Computed values

barite-type SrSO4
functional: r²SCAN
S–O nearest-neighbor distance: 1.46 Å
Sr–O nearest-neighbor distance: 2.52 Å

PbGa2PaBr8 (space group P2/m)
functional: r2SCAN+rVV10
Pa–Br nearest-neighbor distance: 2.75 Å
Ga–Br nearest-neighbor distance: 2.86 Å
Pb–Br nearest-neighbor distance: 2.98 Å

tetragonal BaGe2P2 (space group P4_2mc, No. 105)
functional: r²SCAN
Ge–P nearest-neighbor distance: 2.32 Å
Ba–P nearest-neighbor distance: 3.34 Å

Ba2Cu2CrF12 (space group P-1)
functional: r²SCAN
Cu–F nearest-neighbor distance: 1.85 Å
Cr–F nearest-neighbor distance: 1.86 Å
Ba–F nearest-neighbor distance: 2.70 Å

orthorhombic NiMg2Na2H6 (space group Pnma, No. 62)
functional: r²SCAN
Ni–H nearest-neighbor distance: 1.56 Å
Mg–H nearest-neighbor distance: 1.98 Å
Na–H nearest-neighbor distance: 2.28 Å

tetragonal Pd2LaGe2 (space group I4/mmm, No. 139)
functional: r²SCAN
shortest Ge–Ge bond length: 2.51 Å
Pd–Ge nearest-neighbor distance: 2.54 Å
La–Ge nearest-neighbor distance: 3.35 Å

tetragonal YB4 (space group P4/mbm, No. 127)
functional: r²SCAN
shortest B–B bond length: 1.63 Å
Y–B nearest-neighbor distance: 2.73 Å

hexagonal Co12Ca2P7 (space group P-6, No. 174)
functional: r²SCAN
Co–P nearest-neighbor distance: 2.12 Å
Ca–P nearest-neighbor distance: 2.79 Å

monoclinic NbTi3O8 (space group P2/m, No. 10)
functional: r2SCAN+U
Ti–O nearest-neighbor distance: 1.94 Å
Nb–O nearest-neighbor distance: 2.00 Å

stannite-type SnCdCu2Te4
functional: r2SCAN+rVV10
Cu–Te nearest-neighbor distance: 2.57 Å
Sn–Te nearest-neighbor distance: 2.79 Å
Cd–Te nearest-neighbor distance: 2.82 Å

hexagonal AlSc3N2 (space group P6_3/mmc, No. 194)
functional: r²SCAN
Sc–N nearest-neighbor distance: 2.19 Å
Sc–Al nearest-neighbor distance: 3.04 Å

cubic CoF2 (space group Fm-3m, No. 225)
functional: r2SCAN+U
Co–F nearest-neighbor distance: 2.16 Å

monoclinic IrAg2TlBr8 (space group P2/m, No. 10)
functional: r2SCAN+rVV10
Ir–Br nearest-neighbor distance: 2.48 Å
Tl–Br nearest-neighbor distance: 2.80 Å
Ag–Br nearest-neighbor distance: 2.81 Å

orthorhombic NbLa3O4Se2F2 (space group Pnma, No. 62)
functional: r²SCAN
Nb–O nearest-neighbor distance: 1.81 Å
La–F nearest-neighbor distance: 2.41 Å
La–O nearest-neighbor distance: 2.51 Å
Nb–Se nearest-neighbor distance: 2.98 Å
La–Se nearest-neighbor distance: 3.06 Å

CsCl-type RuSc
functional: r²SCAN
Sc–Ru nearest-neighbor distance: 2.77 Å

orthorhombic GaLiCs2P2 (space group Ibam, No. 72)
functional: r2SCAN+rVV10
Ga–P nearest-neighbor distance: 2.44 Å
Li–P nearest-neighbor distance: 2.68 Å
Cs–P nearest-neighbor distance: 3.46 Å

monoclinic IrSiTe (space group P2_1/c, No. 14)
functional: r²SCAN
Ir–Si nearest-neighbor distance: 2.36 Å
Si–Te nearest-neighbor distance: 2.66 Å

monoclinic InIrBa6 (space group C2/m, No. 12)
functional: r2SCAN+rVV10
Ba–Ir nearest-neighbor distance: 3.00 Å
Ba–In nearest-neighbor distance: 3.48 Å

Bi2S6O21 (space group P-1)
functional: r2SCAN+rVV10
S–O nearest-neighbor distance: 1.42 Å
Bi–O nearest-neighbor distance: 2.39 Å

orthorhombic U2MnN3 (space group Immm, No. 71)
functional: r²SCAN
Mn–N nearest-neighbor distance: 1.90 Å
U–N nearest-neighbor distance: 2.28 Å

Cd4Se3S (space group Pmn21)
functional: r2SCAN+rVV10
Cd–S nearest-neighbor distance: 2.54 Å
Cd–Se nearest-neighbor distance: 2.64 Å

triclinic WO3 (space group P-1, No. 2)
functional: r²SCAN
W–O nearest-neighbor distance: 1.76 Å

monoclinic V2CaO6 (space group C2/m, No. 12)
functional: r²SCAN
V–O nearest-neighbor distance: 1.62 Å
Ca–O nearest-neighbor distance: 2.33 Å

ζ-Sn3Cu10 (space group P6_3/m, No. 176)
functional: r²SCAN
shortest Cu–Cu bond length: 2.54 Å
Cu–Sn nearest-neighbor distance: 2.64 Å